Relaxed structures from a DFT study of these cases:
- an Al vacancy with added H near the interface of amorphous Al2O3 on amorphous InGaZnO4
- an Al vacancy near the interface of amorphous Al2O3 on amorphous InGaZnO4

They can include metastable forms and reference structures, such as a clean host or a free molecule. Learned potentials proposed many of the starting structures, and made any amorphous part.

A periodic cell (Al51Ga20In20O158Zn20, charge -3), relaxed in r2SCAN:
269
Lattice="11 0 0 0 11 0 0 0 25.6374" pbc="T T T"
O 7.58 9.474 0.233
Ga 8.302 3.756 0.296
O 0.279 9.911 0.261
In 2.572 3.94 0.479
Zn 6.868 0.229 0.616
Zn 3.612 0.514 0.705
O 5.75 7.182 0.7
Ga 5.697 5.287 1.093
O 8.966 5.334 1.077
In 10.948 6.127 1.128
In 3.594 7.504 1.08
O 1.388 7.699 1.126
In 9.416 9.079 1.071
O 5.86 3.223 1.185
O 3.838 5.385 1.309
O 3.078 2.202 1.613
O 9.071 2.662 1.584
Zn 10.972 2.877 1.623
O 3.363 9.739 1.554
O 0.414 0.965 1.734
Zn 1.496 9.623 1.838
O 5.628 0.303 2.159
O 0.91 4.454 2.169
O 9.686 7.505 2.525
Ga 5.814 2.071 2.566
O 8.856 10.502 2.589
O 6.396 5.525 2.889
Zn 8.451 5.786 2.94
Ga 10.431 0.283 3.12
O 4.349 7.685 3.096
Ga 2.868 1.989 3.406
In 4.383 9.874 3.419
Zn 8.839 2.813 3.497
O 0.463 9.697 3.504
O 1.134 6.688 3.701
O 7.168 1.94 3.806
O 4.614 2.639 3.885
Ga 10.803 7.934 3.945
O 2.942 0.294 4.049
Zn 5.007 4.66 4.022
Ga 1.332 4.826 3.958
O 9.279 4.514 4.224
O 1.648 2.939 4.347
Zn 2.949 7.082 4.316
In 6.088 7.331 4.293
O 6.191 9.409 4.321
O 10.066 1.478 4.436
In 7.615 10.916 4.384
O 3.199 5.131 4.557
O 7.963 6.896 5.022
Zn 1.693 10.141 5.017
O 3.075 8.815 5.139
Ga 5.66 2.327 5.54
Zn 0.053 2.747 5.635
O 6.162 4.124 5.55
O 10.701 8.043 5.734
O 0.77 4.79 5.831
O 8.923 10.138 5.806
O 6.571 0.838 6.033
In 8.26 4.964 5.954
O 5.079 6.758 6.085
In 2.709 3.91 6.312
O 4.051 2.207 6.539
Zn 0.305 6.437 6.69
In 8.745 8.2 6.673
O 0.976 10.633 6.748
In 3.968 8.257 6.963
O 9.655 2.504 7.104
In 9.916 0.37 7.15
Zn 2.717 0.79 7.162
O 1.407 2.429 7.155
O 9.438 6.212 7.348
Zn 5.597 5.295 7.373
O 4.135 10.318 7.443
O 1.821 7.525 7.544
O 6.959 8.739 7.715
O 7.431 4.432 7.787
Ga 0.894 9.118 7.839
In 6.302 10.796 7.802
O 3.901 4.425 7.944
O 10.149 8.906 8.413
O 8.299 0.344 8.516
Ga 4.276 2.665 8.529
O 5.963 1.912 8.607
In 7.981 2.552 8.564
In 0.177 3.019 8.778
Zn 8.574 5.51 9.017
O 3.225 1.146 9.114
O 4.188 8.2 9.063
O 10.829 0.937 9.216
O 5.86 5.969 9.256
O 1.907 9.644 9.358
Ga 3.831 10.055 9.441
Zn 2.227 7.435 9.527
In 6.332 8.017 9.569
O 9.417 3.82 9.657
O 5.639 10.428 9.851
Zn 1.53 0.459 9.976
O 1.599 3.895 9.976
O 8.323 7.07 10.146
Ga 9.967 7.97 10.071
O 0.41 6.86 10.245
O 4.439 3.347 10.378
Ga 4.663 5.207 10.4
In 9.263 0.227 10.507
Zn 5.904 1.362 10.554
O 7.824 1.811 10.664
O 3.149 6.334 10.783
Ga 2.76 2.991 11.165
O 9.784 9.37 11.277
O 2.01 1.384 11.561
In 1.121 5.342 11.582
O 5.97 8.296 11.633
O 3.532 9.423 11.654
In 9.009 3.127 11.773
Ga 4.288 7.472 11.897
O 5.343 5.824 12.053
Zn 7.367 6.508 12.052
O 5.192 1.031 12.277
O 10.047 1.132 12.26
O 10.877 3.716 12.283
Zn 5.366 10.097 12.323
O 2.726 4.176 12.543
O 8.023 4.773 12.573
Ga 0.781 1.254 12.902
O 0.758 8.297 13.041
O 8.247 7.936 13.113
Ga 9.916 8.883 13.154
Ga 2.41 9.227 13.165
Zn 4.255 4.836 13.479
O 3.383 7.507 13.459
O 0.542 5.652 13.596
Ga 5.873 1.939 13.675
O 7.742 2.216 13.688
O 1.497 10.787 13.774
O 5.729 3.72 13.938
Al 10.995 4.038 14.086
O 6.293 10.13 14.146
Al 7.592 4.085 14.165
O 0.688 2.361 14.335
Al 0.667 7.133 14.437
Ga 7.141 8.498 14.418
O 9.559 10.28 14.385
In 9.277 1.338 14.87
O 9.375 3.711 14.853
O 10.186 7.789 14.978
O 3.045 9.311 15.073
O 4.037 5.748 15.325
Al 3.601 7.583 15.294
O 5.298 1.458 15.412
O 7.243 5.203 15.45
O 5.741 7.599 15.352
Al 1.838 10.504 15.529
O 1.9 6.843 15.627
Al 6.192 10.957 15.733
O 3.007 3.43 15.787
Al 9.751 9.217 15.838
O 0.636 4.29 15.921
Al 2.357 5.104 16.021
Al 5.685 5.791 16.007
Al 1.354 2.537 16.07
O 8.027 8.766 16.109
O 7.816 0.486 16.238
O 2.198 1.008 16.273
Al 4.565 2.833 16.425
O 0.365 9.847 16.365
O 10.53 1.976 16.607
Al 9.809 3.74 16.715
O 5.52 9.779 16.871
O 5.55 4.199 16.982
Al 6.605 8.269 17.03
O 8.058 2.961 17.219
O 3.827 7.706 17.264
Al 7.357 4.619 17.354
O 9.085 5.236 17.379
O 6.547 6.514 17.509
Al 7.876 1.329 17.794
O 2.321 5.288 17.803
Al 4.134 9.333 17.833
O 2.677 10.191 17.763
O 4.255 1.911 17.9
O 1.577 2.62 18.043
Al 2.607 1.068 18.122
Al 0.895 9.644 18.056
Al 2.632 6.922 18.323
O 10.444 3.613 18.548
O 1.241 7.964 18.492
Al 10.887 1.855 18.598
O 10.144 9.199 18.65
O 6.488 0.628 18.661
O 0.826 0.257 18.833
O 9.283 0.953 18.802
Al 1.174 4.299 18.785
O 6.866 8.594 18.783
Al 9.4 5.071 19.196
Al 7.223 6.805 19.19
O 7.408 4.836 19.28
Al 10.629 7.551 19.354
Al 5.094 1.585 19.451
O 0.226 5.776 19.457
O 8.957 6.88 19.456
O 4.561 9.376 19.626
Al 9.45 10.436 19.688
Al 6.39 10.054 19.782
O 3.3 0.944 19.9
O 3.454 6.772 19.889
O 0.483 1.967 20.438
O 2.073 4.144 20.355
O 5.961 6.472 20.423
O 5.966 2.849 20.465
O 7.969 10.302 20.562
Al 0.978 0.255 20.71
Al 6.195 4.676 20.725
Al 4.837 7.817 20.734
O 5.535 0.409 20.876
O 9.637 4.63 20.923
O 2.068 9.793 20.859
Al 3.751 10.533 20.917
Al 2.968 5.514 21.035
O 0.012 7.713 21.078
O 10.418 10.499 21.119
Al 1.366 2.985 21.498
Al 10.965 5.853 21.523
O 6.168 8.856 21.507
O 4.399 4.662 21.675
Al 6.586 1.7 21.806
Al 1.629 8.213 21.781
O 1.735 6.307 22.013
O 3.592 8.191 22.019
Al 7.592 9.655 22.147
O 8.254 2.339 22.265
O 7.173 4.857 22.31
Al 8.858 4.195 22.4
O 1.026 0.52 22.547
O 2.748 2.461 22.547
O 0.431 3.933 22.597
O 3.862 10.906 22.75
Al 4.173 3.427 22.915
Al 10.619 10.286 22.876
O 6.982 0.126 23.029
O 9.803 5.964 22.984
O 9.061 9.11 22.999
O 5.628 2.447 23.127
Al 2.499 0.86 23.332
O 0.791 8.925 23.309
Al 4.146 7.915 23.643
Al 6.59 5.761 23.709
O 5.044 6.463 23.709
Al 9.308 7.465 23.708
Al 5.346 10.814 23.711
Al 8.697 1.718 23.871
O 10.007 0.545 24.205
O 9.317 3.556 24.209
O 7.609 7.162 24.187
Al 0.119 3.935 24.28
O 5.358 9.127 24.284
O 4.084 3.525 24.69
O 2.825 8.03 24.769
O 2.174 0.521 24.993
Al 5.72 2.664 25.009
Al 1.046 8.401 25.018
O 6.704 4.606 25.101
O 5.175 0.836 25.159
O 7.497 1.949 25.178
O 1.005 5.144 25.192
O 10.272 7.662 25.205
Al 6.571 8.2 25.201
O 0.598 2.582 25.33
Al 0.464 0.746 25.508

A periodic cell (Al51Ga20In20O158Zn20, net moment 1 μB), relaxed in HSE06:
269
Lattice="11 0 0 0 11 0 0 0 25.6374" pbc="T T T"
O 7.581 9.487 0.244
O 0.256 9.922 0.234
Ga 8.273 3.754 0.299
In 2.58 3.962 0.507
Zn 6.837 0.231 0.614
O 5.683 7.191 0.583
Zn 3.585 0.542 0.682
O 8.983 5.335 1.015
Ga 5.682 5.32 1.075
In 10.963 6.139 1.136
In 3.58 7.546 1.055
O 1.395 7.717 1.089
In 9.41 9.097 1.097
O 5.883 3.247 1.172
O 3.831 5.421 1.289
O 3.346 9.771 1.548
O 3.065 2.222 1.617
O 9.044 2.684 1.594
Zn 10.955 2.879 1.628
O 0.392 0.959 1.719
Zn 1.478 9.651 1.813
O 5.599 0.341 2.135
O 0.9 4.459 2.182
O 9.7 7.507 2.506
Ga 5.812 2.094 2.554
O 8.854 10.496 2.631
O 6.397 5.604 2.846
Zn 8.445 5.786 2.865
Ga 10.425 0.299 3.122
O 4.384 7.746 3.064
Ga 2.895 2.011 3.417
In 4.378 9.922 3.399
Zn 8.823 2.829 3.514
O 0.463 9.713 3.489
O 1.148 6.705 3.67
O 7.143 1.942 3.821
O 4.634 2.679 3.874
Ga 10.817 7.943 3.923
Zn 5.03 4.705 3.998
Ga 1.361 4.85 3.959
O 2.958 0.326 4.085
O 9.236 4.559 4.199
Zn 2.965 7.116 4.256
In 6.102 7.415 4.283
O 6.17 9.493 4.346
O 10.091 1.524 4.413
O 1.698 2.977 4.362
In 7.634 10.947 4.432
O 3.227 5.175 4.556
O 7.96 6.996 5.028
Zn 1.682 10.137 5.005
O 3.072 8.822 5.13
Ga 5.74 2.379 5.508
O 6.194 4.189 5.513
Zn 0.111 2.755 5.629
O 10.727 8.081 5.71
O 0.812 4.825 5.835
In 8.245 5.069 5.902
O 8.942 10.189 5.857
O 6.711 0.96 6.117
O 5.135 6.817 6.082
In 2.767 3.961 6.303
O 4.144 2.273 6.539
Zn 0.337 6.484 6.664
In 8.783 8.244 6.656
O 1.018 10.672 6.769
In 3.988 8.286 6.92
Zn 2.794 0.859 7.071
O 9.758 2.474 7.146
In 9.966 0.365 7.206
O 1.488 2.48 7.155
O 9.448 6.281 7.32
O 4.251 10.367 7.339
Zn 5.622 5.333 7.352
O 1.859 7.565 7.573
O 7.47 4.449 7.733
O 7.062 8.807 7.788
In 6.42 10.84 7.82
Ga 0.968 9.162 7.859
O 3.948 4.455 7.955
O 10.227 8.948 8.429
In 8.044 2.588 8.506
Ga 4.346 2.699 8.525
O 8.382 0.402 8.597
O 6.039 1.963 8.683
In 0.252 3.052 8.75
Zn 8.551 5.583 8.944
O 4.245 8.283 9.014
O 3.297 1.157 9.059
Ga 3.913 10.177 9.233
O 10.902 1.017 9.336
O 5.923 6.007 9.26
O 2.018 9.704 9.356
O 9.475 3.908 9.577
Zn 2.32 7.522 9.555
In 6.337 8.059 9.574
O 5.653 10.476 9.88
Zn 1.633 0.507 9.98
O 1.611 3.939 10.01
Ga 10.008 7.994 10.043
O 8.382 7.085 10.178
O 4.437 3.39 10.398
Ga 4.703 5.244 10.377
O 0.494 6.981 10.374
In 9.348 0.335 10.58
Zn 5.99 1.413 10.595
O 7.944 1.898 10.718
O 3.22 6.377 10.792
Ga 2.77 3.049 11.2
O 9.792 9.423 11.25
O 2.081 1.408 11.595
In 9.1 3.344 11.601
In 1.165 5.385 11.592
O 6.052 8.281 11.664
O 3.561 9.312 11.863
Zn 7.423 6.55 12.014
Ga 4.331 7.476 11.969
O 5.396 5.821 12.059
O 10.957 3.647 12.246
O 5.226 1.085 12.307
Zn 5.352 10.124 12.296
O 10.108 0.957 12.543
O 2.73 4.236 12.594
O 8.05 4.782 12.594
Ga 0.916 1.185 12.967
Ga 9.928 9.002 13.042
O 8.475 7.803 13.268
Ga 2.429 9.117 13.311
O 0.64 8.298 13.364
Zn 4.307 4.895 13.466
O 3.362 7.339 13.526
O 0.357 5.644 13.587
Ga 5.832 1.993 13.726
O 7.68 2.126 13.72
O 1.595 10.73 13.872
Al 0.062 3.956 14.046
O 5.83 3.815 14.103
Al 7.704 3.932 14.098
O 6.353 10.034 14.119
O 0.862 2.374 14.316
Ga 7.237 8.448 14.424
O 9.587 10.04 14.526
Al 0.626 7 14.563
In 9.271 1.137 14.671
O 9.422 3.531 14.739
O 3.098 9.203 15.148
O 5.885 7.424 15.319
Al 3.613 7.468 15.341
O 5.272 1.378 15.42
O 4.096 5.667 15.409
O 7.564 5.155 15.49
Al 1.928 10.434 15.631
O 1.927 6.725 15.656
Al 6.189 10.866 15.682
O 3.014 3.356 15.819
O 10.391 7.476 15.806
O 0.627 4.248 15.924
Al 5.763 5.667 16.024
Al 1.337 2.491 16.061
Al 2.406 5.014 16.058
Al 9.766 9.158 16.084
O 7.831 0.338 16.178
O 8.08 8.582 16.155
O 2.188 0.981 16.339
Al 4.517 2.696 16.447
O 0.442 9.729 16.403
O 10.496 1.862 16.52
Al 9.682 3.508 16.567
O 8.508 5.09 16.603
O 5.542 9.662 16.802
O 5.594 4.052 16.929
Al 6.586 8.139 17.006
O 7.986 2.768 17.226
O 3.879 7.642 17.274
O 6.504 6.361 17.535
Al 7.175 4.249 17.666
O 2.705 10.145 17.738
Al 7.847 1.117 17.756
O 2.446 5.219 17.824
Al 4.168 9.283 17.817
O 4.203 1.883 17.964
O 1.457 2.62 18.048
Al 0.965 9.582 18.114
Al 2.559 1.025 18.173
O 10.152 3.615 18.369
Al 2.704 6.863 18.351
O 1.319 7.913 18.543
O 6.432 0.51 18.623
Al 10.804 1.826 18.555
O 10.159 9.102 18.585
O 9.274 0.823 18.743
Al 1.176 4.303 18.693
O 0.827 0.241 18.804
O 6.849 8.491 18.752
O 0.131 5.691 19.05
Al 7.215 6.744 19.165
O 7.539 4.693 19.334
O 8.961 6.742 19.27
Al 10.672 7.416 19.279
Al 9.461 4.991 19.39
Al 5.059 1.476 19.488
O 4.561 9.308 19.6
Al 9.455 10.328 19.664
Al 6.371 9.957 19.79
O 3.259 0.848 19.931
O 3.477 6.716 19.936
O 0.398 1.984 20.398
O 5.959 2.795 20.431
O 1.938 4.21 20.353
O 5.972 6.357 20.375
O 7.971 10.224 20.519
Al 0.957 0.253 20.683
Al 4.864 7.746 20.739
Al 6.12 4.601 20.829
O 1.984 9.738 20.793
O 5.537 0.34 20.871
Al 3.697 10.386 20.948
O 0.042 7.483 21.022
O 9.775 4.641 21.053
Al 2.954 5.477 21.071
O 10.424 10.43 21.078
O 6.211 8.775 21.438
Al 1.3 2.988 21.485
O 4.373 4.572 21.65
Al 6.579 1.653 21.802
Al 1.605 8.196 21.756
Al 0.058 5.786 21.863
O 3.613 8.33 21.954
O 1.827 6.33 22.123
Al 7.583 9.629 22.131
O 8.234 2.343 22.248
O 7.166 4.858 22.319
O 0.998 0.521 22.49
O 2.697 2.452 22.503
Al 8.818 4.174 22.456
O 0.527 4.024 22.658
O 3.831 10.915 22.734
Al 4.132 3.368 22.924
Al 10.597 10.277 22.856
O 6.973 0.114 22.986
O 9.052 9.094 22.975
O 5.6 2.411 23.099
O 9.785 5.957 23.121
Al 2.461 0.856 23.302
O 0.754 8.898 23.262
O 5.018 6.504 23.497
Al 4.136 7.969 23.597
Al 6.549 5.799 23.705
Al 5.325 10.857 23.686
Al 9.274 7.489 23.769
Al 8.688 1.714 23.858
O 9.993 0.538 24.157
O 9.319 3.533 24.178
O 7.568 7.195 24.17
O 5.368 9.161 24.226
Al 0.108 3.929 24.331
O 4.065 3.509 24.681
O 2.822 8.071 24.727
O 2.143 0.53 24.958
Al 5.711 2.673 25.004
Al 1.035 8.42 25.002
O 5.166 0.85 25.143
O 6.671 4.632 25.075
O 7.487 1.968 25.151
O 1.009 5.13 25.221
O 10.259 7.694 25.226
Al 6.559 8.253 25.182
O 0.558 2.566 25.332
Al 0.444 0.746 25.503

A periodic cell (Al51Ga20In20O158Zn20, charge -1), relaxed in HSE06:
269
Lattice="11 0 0 0 11 0 0 0 25.6374" pbc="T T T"
O 7.593 9.484 0.242
Ga 8.299 3.77 0.307
O 0.268 9.928 0.257
In 2.593 3.969 0.498
Zn 6.849 0.22 0.63
O 5.724 7.192 0.612
Zn 3.595 0.54 0.699
O 9.005 5.347 1.033
In 3.606 7.546 1.044
Ga 5.698 5.316 1.091
In 10.98 6.146 1.116
O 1.413 7.718 1.092
In 9.424 9.095 1.083
O 5.886 3.243 1.184
O 3.846 5.426 1.288
O 3.363 9.764 1.55
O 3.075 2.228 1.615
O 9.069 2.696 1.593
Zn 10.975 2.899 1.601
O 0.405 0.983 1.714
Zn 1.497 9.64 1.823
O 5.609 0.336 2.148
O 0.921 4.472 2.168
O 9.712 7.518 2.502
Ga 5.826 2.09 2.564
O 8.866 10.505 2.612
O 6.411 5.588 2.862
Zn 8.467 5.796 2.886
Ga 10.436 0.307 3.108
O 4.395 7.735 3.059
Ga 2.901 2.013 3.414
In 4.389 9.911 3.406
Zn 8.841 2.829 3.512
O 0.47 9.72 3.486
O 1.154 6.706 3.671
O 7.168 1.939 3.813
O 4.642 2.671 3.879
Ga 10.825 7.949 3.922
Zn 5.04 4.696 4.016
Ga 1.367 4.85 3.951
O 2.962 0.323 4.066
O 9.251 4.553 4.209
Zn 2.975 7.109 4.247
In 6.113 7.401 4.281
O 6.19 9.475 4.327
O 10.1 1.518 4.411
O 1.696 2.975 4.352
In 7.644 10.94 4.417
O 3.231 5.168 4.55
O 7.972 6.977 5.024
Zn 1.694 10.142 5
O 3.082 8.822 5.111
Ga 5.726 2.366 5.521
O 6.2 4.169 5.528
Zn 0.103 2.758 5.631
O 10.728 8.077 5.706
O 0.812 4.823 5.823
O 8.946 10.18 5.844
In 8.256 5.052 5.916
O 6.679 0.924 6.086
O 5.135 6.805 6.071
In 2.757 3.954 6.299
O 4.123 2.261 6.531
Zn 0.341 6.478 6.662
In 8.786 8.237 6.66
O 1.016 10.665 6.756
In 3.987 8.277 6.911
Zn 2.775 0.854 7.08
O 1.472 2.476 7.15
O 9.745 2.47 7.14
In 9.964 0.363 7.195
O 9.46 6.267 7.319
O 4.229 10.36 7.325
Zn 5.625 5.326 7.361
O 1.863 7.56 7.55
O 7.482 4.448 7.747
O 7.049 8.793 7.769
Ga 0.963 9.153 7.845
In 6.407 10.832 7.809
O 3.942 4.449 7.935
O 10.223 8.937 8.414
In 8.043 2.578 8.524
Ga 4.339 2.698 8.519
O 8.373 0.38 8.572
O 6.033 1.96 8.647
In 0.253 3.032 8.769
Zn 8.592 5.554 8.962
O 4.238 8.277 8.999
O 3.282 1.157 9.057
Ga 3.902 10.168 9.223
O 10.893 0.988 9.316
O 5.904 5.999 9.253
O 2.01 9.691 9.341
Zn 2.316 7.506 9.542
O 9.478 3.866 9.6
In 6.336 8.045 9.563
O 5.638 10.493 9.844
Zn 1.62 0.483 9.989
O 1.638 3.916 9.998
Ga 10.016 7.979 10.037
O 8.382 7.076 10.155
O 0.493 6.934 10.313
O 4.453 3.38 10.379
Ga 4.707 5.237 10.396
In 9.329 0.286 10.56
Zn 5.973 1.403 10.581
O 7.922 1.857 10.69
O 3.223 6.378 10.793
Ga 2.79 3.017 11.194
O 9.826 9.399 11.247
O 2.069 1.39 11.594
In 9.12 3.235 11.645
In 1.196 5.375 11.589
O 6.003 8.325 11.616
O 3.523 9.33 11.861
Zn 7.417 6.512 12.005
Ga 4.329 7.501 11.956
O 5.417 5.838 12.051
O 10.981 3.642 12.227
O 5.192 1.104 12.296
Zn 5.308 10.138 12.326
O 10.066 1.056 12.473
O 2.786 4.212 12.567
O 8.072 4.745 12.56
Ga 0.877 1.188 12.952
Ga 9.926 8.893 13.053
O 8.352 7.855 13.159
O 0.676 8.232 13.248
Ga 2.384 9.102 13.298
Zn 4.299 4.945 13.483
O 3.413 7.34 13.529
O 0.488 5.601 13.571
Ga 5.801 2.016 13.718
O 7.652 2.135 13.683
O 1.511 10.713 13.857
Al 0.076 3.948 14.024
O 5.824 3.839 14.092
Al 7.697 3.938 14.078
O 6.293 10.05 14.126
O 0.857 2.358 14.321
Ga 7.224 8.476 14.427
O 9.564 10.075 14.431
Al 0.561 6.992 14.569
In 9.223 1.139 14.669
O 9.419 3.509 14.715
O 3.014 9.194 15.149
O 5.893 7.436 15.337
Al 3.552 7.461 15.345
O 5.23 1.401 15.408
O 4.082 5.668 15.439
O 10.176 7.475 15.391
O 7.552 5.14 15.483
O 1.902 6.714 15.645
Al 1.831 10.424 15.619
Al 6.153 10.886 15.688
O 2.985 3.37 15.853
O 0.583 4.236 15.906
Al 9.781 9.037 15.905
Al 5.757 5.686 16.021
Al 1.33 2.48 16.072
Al 2.345 5.024 16.068
O 7.771 0.445 16.154
O 8.02 8.739 16.153
O 2.175 0.957 16.34
O 0.355 9.764 16.43
Al 4.498 2.708 16.46
Al 9.741 3.575 16.54
O 10.501 1.894 16.561
O 8.519 5.116 16.576
O 5.505 9.686 16.825
O 5.596 4.053 16.936
Al 6.588 8.175 17.003
O 8.05 2.817 17.282
O 3.84 7.641 17.277
O 6.514 6.373 17.531
Al 7.19 4.284 17.643
Al 7.853 1.156 17.757
O 2.298 5.239 17.842
Al 4.13 9.28 17.819
O 2.655 10.116 17.783
O 4.196 1.865 17.97
O 1.471 2.61 18.056
Al 0.892 9.565 18.122
Al 2.543 1.002 18.177
O 10.26 3.761 18.345
Al 2.672 6.861 18.355
Al 10.819 1.826 18.523
O 6.445 0.531 18.637
O 1.255 7.863 18.55
O 10.177 9.112 18.746
O 0.808 0.242 18.819
O 9.272 0.867 18.762
Al 1.175 4.26 18.819
O 6.871 8.493 18.762
Al 7.243 6.74 19.146
O 9.02 6.688 19.187
O 7.527 4.707 19.33
Al 10.666 7.449 19.396
Al 5.055 1.482 19.497
Al 9.443 4.953 19.451
O 0.235 5.645 19.61
O 4.566 9.31 19.6
Al 9.458 10.385 19.707
Al 6.378 9.968 19.788
O 3.243 0.839 19.949
O 3.516 6.697 19.904
O 0.418 2.025 20.38
O 2.126 4.087 20.36
O 6.014 6.373 20.386
O 5.953 2.799 20.456
O 7.964 10.253 20.539
Al 0.964 0.281 20.684
Al 4.881 7.749 20.72
Al 6.133 4.612 20.838
O 1.97 9.742 20.82
O 5.529 0.342 20.879
Al 3.692 10.372 20.957
O 9.639 4.53 21.088
Al 2.981 5.47 21.055
O 10.943 7.613 21.135
O 10.405 10.536 21.13
O 6.219 8.779 21.445
Al 1.371 2.947 21.502
O 4.413 4.617 21.694
Al 0.031 5.759 21.69
Al 6.574 1.642 21.817
Al 1.57 8.21 21.779
O 3.63 8.317 21.947
O 1.802 6.347 22.024
Al 7.591 9.63 22.141
O 8.214 2.321 22.294
O 7.136 4.846 22.359
O 1.026 0.586 22.491
Al 8.771 4.145 22.513
O 2.754 2.453 22.553
O 0.559 4.027 22.6
O 3.84 10.891 22.751
Al 4.171 3.393 22.945
Al 10.609 10.308 22.875
O 6.972 0.102 23.005
O 9.064 9.106 22.987
O 5.611 2.4 23.127
O 9.815 5.936 23.076
Al 2.491 0.857 23.322
O 0.786 8.961 23.294
O 5.026 6.513 23.571
Al 4.147 7.979 23.593
Al 6.556 5.803 23.734
Al 9.314 7.472 23.727
Al 5.333 10.848 23.703
Al 8.692 1.701 23.888
O 10.012 0.544 24.185
O 9.336 3.528 24.198
O 7.601 7.191 24.165
O 5.379 9.155 24.244
Al 0.138 3.956 24.276
O 4.102 3.532 24.702
O 2.833 8.074 24.726
O 2.158 0.52 24.973
Al 5.724 2.659 25.025
Al 1.051 8.436 25.011
O 6.706 4.638 25.104
O 5.171 0.842 25.16
O 7.497 1.956 25.179
O 1.031 5.141 25.201
O 10.285 7.691 25.204
Al 6.582 8.241 25.179
O 0.589 2.587 25.304
Al 0.463 0.761 25.508
